compound, symmetry, system, method, remark, result
vanadium trialuminide (VAl₃), I4/mmm, "D0₂₂, (010)[100] shear, other stress components relaxed", r2SCAN, -, change in volume when sheared to 1.4% strain 0.0 %; change in volume when sheared to 3.5% strain 0.2 %; change in volume when sheared to 7% strain 0.6 %; change in volume when sheared to 10.5% strain 1.3 %; change in volume when sheared to 14% strain 2.3 %; change in volume when sheared to 17.5% strain 3.5 %
m-zirconia, -, "complex of zirconium-site tantalum and zirconium-site magnesium (Ta_Zr–Mg_Zr), charge 0, spin 1/2, about C1 symmetry, nucleus: Mg with 6 O at 2.08 to 2.24 Å, part of the defect, 2.18 Å from the atom with the most spin", r2SCAN on HSE06 geometries, "this charge is never the stable one; the sign means little, as η is near 1", e²qQ/h for ²⁵Mg -4.49 MHz